Simulation summary

| compound | symmetry | case | functional | result |
|---|---|---|---|---|
| L-Mg2NF | - | (1 0 1)-oriented surface, F termination above Mg | r2SCAN | surface energy 1.07 J/m2 |
| beta-Ga2O3 | C2/m, monoclinic | Si-Zn pair (Si(Ga)–Zn(Ga)) | r2SCAN | binding energy (positive if they attract) (Si_Ga(+1) + Zn_Ga(0) → Si_Ga–Zn_Ga(+1)) 0.25 eV; binding energy (positive if they attract) (Si_Ga(+1) + Zn_Ga(-1) → Si_Ga–Zn_Ga(0)) 0.56 eV |